Computed values

YAl2Ga2 in I4/mmm was studied in r2SCAN (remark: doubtful: it relaxed to a cell whose proportions differ from the given one's by over 8%), where its density of states within about 0.2 eV of the Fermi energy equals 0.333 states/eV per atom.
LaGa2Al2 in I4/mmm was studied in SCAN, where its calculated bandgap equals 0.0 eV.
Within PBEsol, ZnSnAsSb in Cc (remark: without LO-TO splitting) is found to have a highest optical phonon frequency at Γ of 236 1/cm.
Within r2SCAN, V2GaN in R-3m is found to have a density of states within about 0.2 eV of the Fermi energy of 0.932 states/eV per atom, an average band velocity magnitude at EF of 3.205 10⁵ m/s, an isotropically averaged Drude plasma energy of 5.157 eV, an in-plane Drude plasma frequency of 5.054 eV, an ωp ∥ c of 5.357 eV and a direction-averaged ρλ of 7.208 10⁻¹⁶ Ω m².
Within LDA+SOC, Hf2RuPd in P4/mmm is found to have a density of states within about 0.2 eV of the Fermi energy of 0.735 states/eV per atom and an average band velocity magnitude at EF of 4.450 10⁵ m/s.
ScZr2N3 in P-3m1 was studied in PET-MAD-S 1.6 (machine-learned potential), where its atomic volume equals 12 Å³/atom.
Within vdW-DF2, Nb4C2SeSTe2 in Cm is found to have an E_form of -0.7 eV/atom.
Within HLE17, HfS2Cl2 in P-1 is found to have a conduction-band effective mass of 3.18 m₀.
Within r2SCAN, ordered Ga0.25In0.75As in P2/m is found to have an atomic volume of 22 Å³/atom.
Sc2Se2Te in Immm was studied in TASK, where its conduction-band effective mass equals 0.68 m₀.
Within SevenNet-l3i5 (machine-learned potential), SnGe3 in R3m is found to have an atomic volume of 26 Å³/atom.
SrCaYAgSe4 in P2/m ((001) in-plane biaxial strain of +1.6%) was studied in PBEsol, where its energy relative to the unstrained structure equals 3.486 meV atom⁻¹ and its avg. in-plane stress (+ = tension) equals 1.359 GPa.
Within PBEsol, YNaSSe in Cmm2 (in the unit cell of YAgSSe) is found to have a calculated smallest direct gap of 1.831 eV.
Be2Sn2P3Sb in C2 was studied in PET-OMat-S (machine-learned potential), where its E_form equals -0.2 eV/atom.
Within HSE06, Y3HfCu2 in P4/mmm is found to have an E_form of -0.1 eV/atom.
Within rMGGAC, LaCoH6 in R-3m (-1.5% biaxial strain in the (0001) plane) is found to have a calculated smallest direct gap of 2.392 eV.
Within PBEsol, AgMgCuS2 in Pccm (at p = 1.5 GPa) is found to have a lowest ω_opt(Γ) (< 0 if imaginary) of -28.39 1/cm.
ZrTi2SSe5 in P3m1 was studied in rVV10, where its lowest ω_opt(Γ) (< 0 if imaginary) equals 23.42 1/cm.
Within rVV10, HfSnSe2Te2 in C2/m is found to have a shortest Sn nearest-neighbour distance of 2.921 angstrom and a maximum first-shell bond length around tin of 3.019 angstrom.
AlAsSiS in P3m1 (in the unit cell of AlPSiS) was studied in r2SCAN+D3(BJ), where its calculated bandgap equals 1.2 eV.
TiSn3Se8 in P2/m (uniaxially strained by +2.4% along [100]) was studied in rev-vdW-DF2, where its atomic volume equals 26 Å³/atom.
ScCd2 in P6/mmm (in the unit cell of ScZn2) was studied in r2SCAN, where its density of states within about 0.2 eV of the Fermi energy equals 0.629 states/eV per atom and its average band velocity magnitude at EF equals 5.011 10⁵ m/s.
Within PBEsol, Cs2SrMgBr6 in Fm-3m is found to have a VRH shear modulus G of 11.08 GPa, a Hill-averaged Young's modulus of 28.69 GPa, a second-order elastic constant C11 of 47.65 GPa, a second-order elastic constant C12 of 11.06 GPa and a second-order elastic constant C44 of 7.83 GPa.
ScLi2Sb in P4/mmm was studied in PBEsol, where its E_form equals -0.6 eV/atom.